GGA-PBE run on δ-molybdenum mononitride (P6₃mc), +0.5% biaxial strain parallel to (0001) finished: unit-cell edge length a = 5.774 Å, length of lattice vector c = 5.655 Å, ρ = 8.947 g/cm³, mean nearest-neighbor separation = 2.152 Å, distance from molybdenum to the closest atom in its first coordination shell = 2.139 Å, d_max from Mo to its first coordination shell = 2.231 Å; vs experimental value: unstrained MoN (hexagonal): density 9.18 g/cm³ (theoretical (full) density); unstrained MoN (hexagonal, P63mc): a = 5.725, c = 5.608 Å (superstructure cell with doubled axes)
PET-OMAD-S (machine-learned potential) run on HfWO4 (P21), +2.4% uniaxial strain along [100] finished: cell volume per atom = 10.8 Å³ per atom